K3Na3Ni4O8 in P1 (temperature: 300) was studied in r²SCAN+U, where its 4-phonon to total scattering rate ratio τ_4ph⁻¹/τ_tot⁻¹ for heat-carrying modes (phonon BTE, r2SCAN+U, 300 K) equals 15.7 % and its Λ_50 (r2SCAN+U phonon BTE, 300 K) equals 3.6 nm.
Within r²SCAN+U, Mg1 Ni1 O2 in R3̄m, No. 166 (temperature: 300) is found to have a 4-phonon to total scattering rate ratio τ_4ph⁻¹/τ_tot⁻¹ for heat-carrying modes (phonon BTE, r2SCAN+U, 300 K) of 6.1 %, a Λ_50 (r2SCAN+U phonon BTE, 300 K) of 43.9 nm and a Δκ_lat/κ_lat on full isotopic enrichment of every element (r2SCAN+U, 300 K) of 6.1 %.
Cu1 O1 in P4₂/m, No. 84 (temperature: 300) was studied in r²SCAN+U, where its 4-phonon to total scattering rate ratio τ_4ph⁻¹/τ_tot⁻¹ for heat-carrying modes (phonon BTE, r2SCAN+U, 300 K) equals 4.1 %, its Λ_50 (r2SCAN+U phonon BTE, 300 K) equals 108.1 nm and its Δκ_lat/κ_lat on full isotopic enrichment of every element (r2SCAN+U, 300 K) equals 2.6 %.
Cu3PdO4 in Cmmm (temperature: 300) was studied in r²SCAN+U, where its 4-phonon to total scattering rate ratio τ_4ph⁻¹/τ_tot⁻¹ for heat-carrying modes (phonon BTE, r2SCAN+U, 300 K) equals 7.8 %, its Λ_50 (r2SCAN+U phonon BTE, 300 K) equals 125.1 nm and its Δκ_lat/κ_lat on full isotopic enrichment of every element (r2SCAN+U, 300 K) equals 4.8 %.
Within r²SCAN+U, Ca2Co11O22 in P-1 (temperature: 300) is found to have a 4-phonon to total scattering rate ratio τ_4ph⁻¹/τ_tot⁻¹ for heat-carrying modes (phonon BTE, r2SCAN+U, 300 K) of 3.7 % and a Λ_50 (r2SCAN+U phonon BTE, 300 K) of 37.3 nm.
Ba6 Ni5 O15 in R32, No. 155 (temperature: 300) was studied in r²SCAN+U, where its 4-phonon to total scattering rate ratio τ_4ph⁻¹/τ_tot⁻¹ for heat-carrying modes (phonon BTE, r2SCAN+U, 300 K) equals 9.0 % and its Λ_50 (r2SCAN+U phonon BTE, 300 K) equals 29.3 nm.
Mg3 Ni1 O4 in P4/mmm, No. 123 (temperature: 300, grain: 20) was studied in r²SCAN+U, where its 4-phonon to total scattering rate ratio τ_4ph⁻¹/τ_tot⁻¹ for heat-carrying modes (phonon BTE, r2SCAN+U, 300 K) equals 5.6 % and its Λ_50 (r2SCAN+U phonon BTE, 300 K) equals 104.3 nm.
Within r²SCAN+U, Mn1 O4 Zn3 in Pmn2₁, No. 31 (temperature: 300) is found to have a 4-phonon to total scattering rate ratio τ_4ph⁻¹/τ_tot⁻¹ for heat-carrying modes (phonon BTE, r2SCAN+U, 300 K) of 13.4 %, a Λ_50 (r2SCAN+U phonon BTE, 300 K) of 76.8 nm and a Δκ_lat/κ_lat on full isotopic enrichment of every element (r2SCAN+U, 300 K) of 6.3 %.
Within r²SCAN+U, Mn9 O28 Sm7 in Pm, No. 6 (temperature: 300) is found to have a 4-phonon to total scattering rate ratio τ_4ph⁻¹/τ_tot⁻¹ for heat-carrying modes (phonon BTE, r2SCAN+U, 300 K) of 10.4 % and a Λ_50 (r2SCAN+U phonon BTE, 300 K) of 15.1 nm.
Within r²SCAN+U+rVV10, As2 Ni1 O6 in P3̄1m, No. 162 (temperature: 300) is found to have a 4-phonon to total scattering rate ratio τ_4ph⁻¹/τ_tot⁻¹ for heat-carrying modes (phonon BTE, r2SCAN+U, 300 K) of 3.4 % and a Λ_50 (r2SCAN+U phonon BTE, 300 K) of 64.5 nm.
Within r²SCAN+U, B1 Cu3 K4 O5 in Pnma, No. 62 (temperature: 300) is found to have a 4-phonon to total scattering rate ratio τ_4ph⁻¹/τ_tot⁻¹ for heat-carrying modes (phonon BTE, r2SCAN+U, 300 K) of 24.9 % and a Λ_50 (r2SCAN+U phonon BTE, 300 K) of 9.8 nm.
Within r²SCAN+U, Ag3 Au1 Cu8 O6 in P1̄, No. 2 is found to have a 4-phonon to total scattering rate ratio τ_4ph⁻¹/τ_tot⁻¹ for heat-carrying modes (phonon BTE, r2SCAN+U, 300 K) of 20.9 %.
Within r²SCAN+U, Ta2VO6 in P42/mnm (temperature: 300) is found to have a 4-phonon to total scattering rate ratio τ_4ph⁻¹/τ_tot⁻¹ for heat-carrying modes (phonon BTE, r2SCAN+U, 300 K) of 11.1 % and a Λ_50 (r2SCAN+U phonon BTE, 300 K) of 42.7 nm.
Ni2 O6 Sr3 in R3̄c, No. 167 (temperature: 300) was studied in r²SCAN+U, where its 4-phonon to total scattering rate ratio τ_4ph⁻¹/τ_tot⁻¹ for heat-carrying modes (phonon BTE, r2SCAN+U, 300 K) equals 4.8 % and its Λ_50 (r2SCAN+U phonon BTE, 300 K) equals 35.9 nm.
Al1 B2 Cr1 O6 in R3̄, No. 148 (temperature: 300) was studied in r²SCAN+U, where its 4-phonon to total scattering rate ratio τ_4ph⁻¹/τ_tot⁻¹ for heat-carrying modes (phonon BTE, r2SCAN+U, 300 K) equals 2.3 % and its Λ_50 (r2SCAN+U phonon BTE, 300 K) equals 57.9 nm.
Within r²SCAN+U, Fe2 Ga2 Li1 O8 Rh1 in P4₃2₁2, No. 96 (temperature: 300, grain: 50) is found to have a 4-phonon to total scattering rate ratio τ_4ph⁻¹/τ_tot⁻¹ for heat-carrying modes (phonon BTE, r2SCAN+U, 300 K) of 3.2 %, a Λ_50 (r2SCAN+U phonon BTE, 300 K) of 213.6 nm and a r2SCAN+U lattice thermal conductivity at 300 K for a grain size of 50 nm, normalized to the bulk value of 24 %.
Within r²SCAN+U+rVV10, Br1 Cl1 F4 V2 in P2/m, No. 10 (temperature: 300) is found to have a 4-phonon to total scattering rate ratio τ_4ph⁻¹/τ_tot⁻¹ for heat-carrying modes (phonon BTE, r2SCAN+U, 300 K) of 11.5 % and a Λ_50 (r2SCAN+U phonon BTE, 300 K) of 10.4 nm.
Within r²SCAN+U, Mg3 O4 V1 in Pm3̄m, No. 221 (temperature: 300, grain: 20) is found to have a 4-phonon to total scattering rate ratio τ_4ph⁻¹/τ_tot⁻¹ for heat-carrying modes (phonon BTE, r2SCAN+U, 300 K) of 8.2 % and a Λ_50 (r2SCAN+U phonon BTE, 300 K) of 85.7 nm.
Within r²SCAN+U, Ni2 O7 Tl2 in Imma, No. 74 is found to have a 4-phonon to total scattering rate ratio τ_4ph⁻¹/τ_tot⁻¹ for heat-carrying modes (phonon BTE, r2SCAN+U, 300 K) of 23.3 %.
Within r²SCAN+U, LiFe2GaRh2O8 in P43212 (temperature: 300, grain: 50) is found to have a 4-phonon to total scattering rate ratio τ_4ph⁻¹/τ_tot⁻¹ for heat-carrying modes (phonon BTE, r2SCAN+U, 300 K) of 2.6 %, a Λ_50 (r2SCAN+U phonon BTE, 300 K) of 225.5 nm and a r2SCAN+U lattice thermal conductivity at 300 K for a grain size of 50 nm, normalized to the bulk value of 22 %.
Within r²SCAN+U, As2 Cr2 Fe2 O9 in Pbam, No. 55 (temperature: 300) is found to have a 4-phonon to total scattering rate ratio τ_4ph⁻¹/τ_tot⁻¹ for heat-carrying modes (phonon BTE, r2SCAN+U, 300 K) of 7.0 % and a Λ_50 (r2SCAN+U phonon BTE, 300 K) of 134.6 nm.
Within r²SCAN+U, F1 Fe1 O1 in P6̄m2, No. 187 (temperature: 300, grain: 50) is found to have a 4-phonon to total scattering rate ratio τ_4ph⁻¹/τ_tot⁻¹ for heat-carrying modes (phonon BTE, r2SCAN+U, 300 K) of 12.4 %, a Λ_50 (r2SCAN+U phonon BTE, 300 K) of 19.2 nm and a r2SCAN+U lattice thermal conductivity at 300 K for a grain size of 50 nm, normalized to the bulk value of 61 %.
Within r²SCAN+U, Mg4VO5 in R-3m (temperature: 300) is found to have a 4-phonon to total scattering rate ratio τ_4ph⁻¹/τ_tot⁻¹ for heat-carrying modes (phonon BTE, r2SCAN+U, 300 K) of 8.1 %, a Λ_50 (r2SCAN+U phonon BTE, 300 K) of 22.6 nm and a Δκ_lat/κ_lat on full isotopic enrichment of every element (r2SCAN+U, 300 K) of 9.4 %.
Within r²SCAN+U, γ-Ni₂SiO₄ (temperature: 300) is found to have a 4-phonon to total scattering rate ratio τ_4ph⁻¹/τ_tot⁻¹ for heat-carrying modes (phonon BTE, r2SCAN+U, 300 K) of 3.1 % and a Λ_50 (r2SCAN+U phonon BTE, 300 K) of 128.0 nm.
CdZnMn2O4 in I-4 (temperature: 300, grain: 50) was studied in r²SCAN+U, where its 4-phonon to total scattering rate ratio τ_4ph⁻¹/τ_tot⁻¹ for heat-carrying modes (phonon BTE, r2SCAN+U, 300 K) equals 14.5 %, its Λ_50 (r2SCAN+U phonon BTE, 300 K) equals 45.7 nm and its r2SCAN+U lattice thermal conductivity at 300 K for a grain size of 50 nm, normalized to the bulk value equals 54 %.
Within r²SCAN+U, Ca2 Ni3 O8 in C2/m, No. 12 is found to have a 4-phonon to total scattering rate ratio τ_4ph⁻¹/τ_tot⁻¹ for heat-carrying modes (phonon BTE, r2SCAN+U, 300 K) of 2.0 % and a Δκ_lat/κ_lat on full isotopic enrichment of every element (r2SCAN+U, 300 K) of 2.0 %.